First-principles data

r2SCAN+rVV10 gives an M-phase (P21/c) HfO2 (100) film with 6 layers of metal ions and vacuum on both sides (with 2 NH3 taken up on each face per 27 Å² cell) (remark: not checked against measurements) a surface stress along the cell's 5.18 Å edge (positive if tensile) of -0.48 N/m, a surface stress perpendicular to the cell's 5.18 Å edge (positive if tensile) of 0.30 N/m and a magnitude of the shear surface stress along the cell's 5.18 Å edge of 0.01 N/m.